DFT results

Crystal	Space group	Case	Method	Remark	Result
Ru$_2$BaO$_6$	P-31m, No. 162	-	GGA-PBEsol	-	bulk modulus 97 GPa
ZrLi$_2$KCsS$_4$	P2, No. 3	-	PET-OMAD-S (machine-learned potential)	without LO-TO splitting	highest zone-center phonon 454 cm⁻¹
Rb3Cr3SeS5	Cm	-	HSE	-	magnetic moment 0.8 μB per atom
Sn$_4$AgCo	P4/mmm, No. 123	at the lattice parameters of CoCuSn$_4$	HSE	-	calculated band gap 0.0 eV